At the r²SCAN level, Co$_{4}$NiPd (space group P3m1, trigonal) shows an energy of formation of 0.04 eV/atom.

At the PBEsol level, PbTaNO2 (space group P4mm) shows a volume of 13.5 Å³/atom.

According to r²SCAN, Al$_{3}$GaN$_{2}$P$_{2}$ (space group P3m1, trigonal) (biaxially strained by +1.5% in the (11-20) plane) has a strain normal to the (11-20) plane of -0.961 %.

According to SCAN, CaPb$_{4}$S$_{5}$ (space group I4/m, tetragonal) (remark: doubtful: it includes the strain energy of another functional's geometry) has an energy of formation of -0.96 eV/atom.

At the r²SCAN level, Ta2CrOs (space group P4/mmm) shows a density of 16.43 g/cm³, a mean distance to the nearest neighbour of 2.688 Å, a lattice constant a of 3.118 Å, a lattice constant c of 6.282 Å and a mean distance from the Os site to its 8 nearest neighbours of 2.746 Å.

At the r2SCAN-L level, ordered Be$_{2}$Hf$_{0.25}$Ti$_{0.75}$ (space group Fmmm, orthorhombic) (lattice parameters set to Be$_{8}$HfZr$_{3}$ values) shows a density of states within about 0.4 eV of the Fermi level of 0.706 states/eV per atom.

At the BEEF-vdW level, Ga$_{4}$ScZr (space group P6/mmm, hexagonal) shows a density of states within about 0.2 eV of the Fermi level of 0.321 states/eV per atom.

At the rVV10 level, Pd$_{3}$Se$_{7}$TaTe (space group Pm, monoclinic) shows an energy of formation of -0.35 eV/atom.

According to LDA, Co$_{4}$NbPt (space group F-43m, cubic) ((001) in-plane biaxial strain of +3%, no out-of-plane cell relaxation) has a computed band gap of 0.00 eV.

According to r2SCAN+rVV10, AgAuS$_{2}$ (space group C2/m, monoclinic) (biaxially strained by +2.25% in the (010) plane) has a computed band gap of 0.00 eV.

At the RPA@r2SCAN level, MnN$_{2}$Pd (space group I-42d, tetragonal) shows an energy of formation of 0.32 eV/atom.

At the r²SCAN level, AuMn$_{5}$Pt$_{4}$ (space group P4/mmm, tetragonal) (opposite spins on successive (100) layers) shows a computed band gap of 0.00 eV.

According to MACE-MPA-0 (machine-learned potential), Zr5Ge3 (space group P63/mcm) (at 12 GPa) has a volume of 18.3 Å³/atom.

According to PET-OMat-S+D3(BJ) (machine-learned potential), AgCuIn$_{2}$Te$_{4}$ (space group I-42m, tetragonal) (remark: without LO-TO splitting) has a top optical phonon of 177 cm-1.

At the MACE-MPA-0 (machine-learned potential) level, TaNb3C2N2 (space group P3m1) shows a lowest optical phonon at the zone centre (negative if imaginary) of 79.02 cm⁻¹.

According to MS1, Ga$_{2}$Ni$_{9}$Zn (space group P4/mmm, tetragonal) (remark: doubtful: it includes the strain energy of another functional's geometry) has an energy of formation of -0.25 eV/atom.